DFT results

Crystal	System	Functional	Remark	Energy change on adsorption of the intact molecule (negative if bound) [eV]
amorphous SiO₂ with 4.1×10¹⁴ OH/cm²	RuO4 adsorbed on a full inhibitor layer of benzotriazole (bound by benzotriazole + OH* → C6H4N3* + H2O; 2.1 per nm²), 1.45 nm² cell	r²SCAN+rVV10	not checked against measurements; one patch of a glass that a learned potential made; the slab has a lower form	-0.64